Simulation summary

PBEsol on HSE06 geometries predicts that a pair made of sulfur incorporated on the oxygen sublattice and tin incorporated on the silicon sublattice in quartz (silicon(IV) oxide) (P3221) (charge +1, spin 1/2, about C1 symmetry, nucleus: Si with 3 O at 1.58 to 1.59 Å and 1 S at 2.17 Å, 2.17 Å from the atom with the most spin) (remark: the isotropic part lacks core polarization) has a ²⁹Si a_iso of 18.6 MHz and a ²⁹Si anisotropic HFCC A_aniso (A∥ = A_iso + 2A_aniso) of 0.38 MHz.